O_N in free-standing monolayer h-BN / rev-vdW-DF2 (remark: not checked against measurements) / formation energy when neutral (from O2 gas and N2 gas) 1.35 eV
the reaction cyclo[C(C(CH)(CH3))CHCHC(CH2)CHCH]* + O* → cyclo[C(C(C)(CH3))CHCHC(CH2)CHCH]* + OH* on Ru(0001) / harmonic transition-state theory on optB88-vdW//rev-vdW-DF2 (remark: the same calculation in rev-vdW-DF2 missed its lab check on barriers) / log₁₀(k_1/s⁻¹), forward step, per site with θ = 1 for each adsorbed reactant, T = 200 °C -1.0 / log₁₀(k_1/s⁻¹), forward step, per site with θ = 1 for each adsorbed reactant, T = 300 °C 1.5 / log₁₀(k_1/s⁻¹), forward step, per site with θ = 1 for each adsorbed reactant, T = 400 °C 3.3 / log10 k_b (s⁻¹ per site, unit coverages) at 300 °C 4.5
the reaction AlHF2* → AlHF* + F* on Mo(110) / harmonic transition-state theory on RPBE//rev-vdW-DF2 (remark: a bond is so stretched that an adsorbate may be little more than its pieces) / log10(k_1/s⁻¹), forward step, T = 200 °C 6.3 / log10(k_1/s⁻¹), forward step, T = 300 °C 7.5 / log10(k_1/s⁻¹), forward step, T = 400 °C 8.3
non-crystalline SiO2 with 4.1 surface OH groups per square nanometer, reaction O-H* + MoO2Cl2 → O-MoO2Cl* + HCl at a full inhibitor layer of trimethoxy(propyl)silane (bound by Si(nPr)(OMe)3 + H* → SiC5H13O2* + CH4O; 2.8 per nm²), 1.45 nm² of surface per supercell / ωB97M-V//r2SCAN+rVV10 (remark: not checked against measurements; one patch of a glass that a learned potential made; the slab has a lower form) / E_TS relative to the separated reactants 0.79 eV / reaction barrier from the adsorbed state 1.25 eV / adsorbed-product state energy with respect to the isolated reactants 0.63 eV / ΔE, separated reactants → separated products 0.37 eV
GaSb-I, N_Sb / DD-RSH-CAM (remark: an unsure finite-size correction; spin-orbit coupling matters here, and is left out; may be too deep; a charge may not be stable) / ε(-2/-1) − E_v 0.85 eV / E_c − ε(-2/-1) 0.16 eV
the gas-phase dissociative ionization e⁻ + SnH(SiH3) → SnH⁺ + SiH3 + 2 e⁻ / r2SCAN-D4//ωB97X-D3(BJ) (remark: not checked against measurements) / thermochemical onset at 0 K 9.51 eV
gas-phase dissociative electron attachment e⁻ + SiCl(OMe)3 → Si(OMe)3 + Cl⁻ / B2GP-PLYP-D3(BJ)//ωB97X-D3(BJ) (remark: not checked against measurements) / thermochemical onset at 0 K 1.60 eV
CH3NH2* → CH3* + NH2* on Ni/Si-terminated NiSi(111) / optB88-vdW//rev-vdW-DF2 (remark: the same calculation in rev-vdW-DF2 missed its lab check) / transition-state energy relative to the adsorbed reactant 1.64 eV / E_TS relative to the gas-phase reactant 0.19 eV